Calculated properties

| formula | space group | case | functional | remark | work function [eV] | experimental value |
|---|---|---|---|---|---|---|
| rocksalt tin arsenide | - | (110) surface, t_film = 10.1 Å | PBE | - | 4.62 | - |
| TaMoS4 | #59 | nanosheet, 2-layer-thick film | PBE | - | 5.95 | - |
| magnesium plumbide | - | slab cut parallel to the (110) plane, around 10 angstroms thick, outermost lead swapped out for cadmium | HSE03 | doubtful: this k-mesh is coarse for a metal | 3.77 | - |
| Pt3Pd2 | #166 | (10-11) surface, t_film = 9.5 Å | PBE | - | 5.27 | - |
| WAs | #109 | (110) surface, t_film = 3.5 Å | PBEsol | - | 4.56 | - |
| SnCu | - | slab cut parallel to the (10-10) plane, around 7 angstroms thick, outermost tin swapped out for tantalum | r2SCAN | - | 4.70 | - |
| InBi | P4/nmm | (100) surface, 12.2 Å film | PBE | - | 4.11 | - |
| ZrTi4N5 | I4/m | (001) surface, 8.6 Å film | PBEsol | - | 2.69 | - |
| hcp Ag | P63/mmc | (11-20) surface, 7.3 Å film | PBE | - | 4.28 | Ag (phase not stated): work function = 4.3 eV (in vacuum) |
| Pd2InAs | #31 | (100) surface, t_film = 3.5 Å | PBEsol | - | 4.30 | - |
| hafnium pentatelluride | #63 | nanosheet, 1 ML | r²SCAN+D3(BJ) | - | 4.36 | - |
| TiGeSi | #15 | (010) surface, t_film = 8.4 Å | PBE | - | 4.44 | - |
| MnZn3 | P63/mmc | (0001) surface, 6.5 Å film | PBE | - | 4.37 | - |
| dinickel germanide | #62 | (010) surface, t_film = 7.7 Å | rVV10 | - | 4.97 | - |
| Ca2CuO2Br2 | - | neutral vacancy on the bromine sublattice (V(Br)) in a sheet, 28-atom supercell | r2SCAN | doubtful | 4.72 | - |
| Ni2GeSi | #4 | (100) surface, t_film = 9.2 Å | LDA | - | 4.66 | - |